DFT results

1. Mn5O9F [P1], at 300 K: r2SCAN+U+rVV10 lattice contribution to the thermal conductivity parallel to a 9.4 W/m-K, b-axis lattice thermal conductivity 55 W/m-K, lattice thermal conductivity along the c axis 54 W/m-K
2. hexagonal Al₄SiC₄, calculated at 600 K: r2SCAN lattice contribution to the thermal conductivity parallel to a 14 W/m-K, b-axis lattice thermal conductivity 14 W/m-K, lattice thermal conductivity along the c axis 8.8 W/m-K
3. ordered Hg₀.₅Cd₀.₅Te [R3m], calculated at 300 K: r2SCAN+rVV10 lattice contribution to the thermal conductivity parallel to a 1.2 W/m-K, b-axis lattice thermal conductivity 1.2 W/m-K, lattice thermal conductivity along the c axis 0.96 W/m-K
4. patronite VS4 [C2/c], at 600 K: r2SCAN+rVV10 lattice thermal conductivity 3.3 W/m-K, isotopically pure κph 3.3 W/m-K, κ_lat (grain size 100 nm) 2.7 W/m-K, lattice thermal diffusivity αL 1.7 mm²/s, constant-volume volumetric heat capacity ρc_v 1.89 MJ/(m³ K), heat-capacity-weighted anharmonic linewidth (% of frequency) 3.0
5. Zr₂Pt₂GaBi [I4̄2d], calculated at 300 K: r2SCAN lattice contribution to the thermal conductivity parallel to a 9.0 W/m-K, b-axis lattice thermal conductivity 9.0 W/m-K, lattice thermal conductivity along the c axis 8.3 W/m-K
6. Ca₃ScRhO₆ [R3̄c], calculated at 300 K: r2SCAN lattice contribution to the thermal conductivity parallel to a 3.6 W/m-K, b-axis lattice thermal conductivity 3.6 W/m-K, lattice thermal conductivity along the c axis 7.5 W/m-K
7. Sc₁₁Ge₁₀ [I4/mmm], calculated at 300 K: r2SCAN (remark: metallic, and in good metals electrons carry most of the heat; the lattice part leaves out scattering by electrons, so may be too high) lattice contribution to the thermal conductivity parallel to a 2.3 W/m-K, b-axis lattice thermal conductivity 2.3 W/m-K, lattice thermal conductivity along the c axis 1.7 W/m-K
8. Y2CrSbO7 [Imma], at 600 K: r2SCAN+U lattice contribution to the thermal conductivity parallel to a 2.0 W/m-K, b-axis lattice thermal conductivity 2.5 W/m-K, lattice thermal conductivity along the c axis 2.0 W/m-K
9. BaLaAgTe₂S [Cmcm], calculated at 300 K: r2SCAN+rVV10 lattice contribution to the thermal conductivity parallel to a 2.3 W/m-K, b-axis lattice thermal conductivity 1.5 W/m-K, lattice thermal conductivity along the c axis 2.0 W/m-K
10. Cs₂Ag₂TiS₄ [P4₂/mcm], calculated at 300 K: r2SCAN+rVV10 lattice thermal conductivity 0.96 W/m-K, isotopically pure κph 0.96 W/m-K, κ_lat (grain size 100 nm) 0.75 W/m-K, lattice thermal diffusivity αL 0.68 mm²/s, constant-volume volumetric heat capacity ρc_v 1.41 MJ/(m³ K), heat-capacity-weighted anharmonic linewidth (% of frequency) 3.9
11. ordered AgGa₀.₅Al₀.₅O₂ [P3̄m1], calculated at 600 K: r2SCAN lattice thermal conductivity 12 W/m-K, isotopically pure κph 12 W/m-K, κ_lat (grain size 100 nm) 9.3 W/m-K, lattice thermal diffusivity αL 3.5 mm²/s, constant-volume volumetric heat capacity ρc_v 3.35 MJ/(m³ K), heat-capacity-weighted anharmonic linewidth (% of frequency) 2.8
12. NiInCr₄Se₈ [F4̄3m], calculated at 600 K: r2SCAN lattice thermal conductivity 3.9 W/m-K, isotopically pure κph 4.0 W/m-K, κ_lat (grain size 100 nm) 2.5 W/m-K, lattice thermal diffusivity αL 2.1 mm²/s, constant-volume volumetric heat capacity ρc_v 1.92 MJ/(m³ K), heat-capacity-weighted anharmonic linewidth (% of frequency) 2.0
13. Y₃CuGeSe₇ [P6₃], calculated at 300 K: r2SCAN lattice thermal conductivity 1.3 W/m-K, isotopically pure κph 1.4 W/m-K, κ_lat (grain size 100 nm) 1.0 W/m-K, lattice thermal diffusivity αL 0.79 mm²/s, constant-volume volumetric heat capacity ρc_v 1.68 MJ/(m³ K), heat-capacity-weighted anharmonic linewidth (% of frequency) 2.4
14. C14 CrBe₂, calculated at 300 K: r2SCAN lattice thermal conductivity 46 W/m-K, isotopically pure κph 47 W/m-K, κ_lat (grain size 100 nm) 20 W/m-K, lattice thermal diffusivity αL 15 mm²/s, constant-volume volumetric heat capacity ρc_v 3.00 MJ/(m³ K), heat-capacity-weighted anharmonic linewidth (% of frequency) 0.37
15. CsScGeS₃ [P2₁/m], calculated at 600 K: r2SCAN+rVV10 lattice thermal conductivity 0.96 W/m-K, isotopically pure κph 0.96 W/m-K, κ_lat (grain size 100 nm) 0.84 W/m-K, lattice thermal diffusivity αL 0.63 mm²/s, constant-volume volumetric heat capacity ρc_v 1.52 MJ/(m³ K), heat-capacity-weighted anharmonic linewidth (% of frequency) 6.6
16. orthorhombic germanium(IV) sulfide, calculated at 300 K: r2SCAN+rVV10 lattice contribution to the thermal conductivity parallel to a 1.4 W/m-K, b-axis lattice thermal conductivity 1.0 W/m-K, lattice thermal conductivity along the c axis 0.56 W/m-K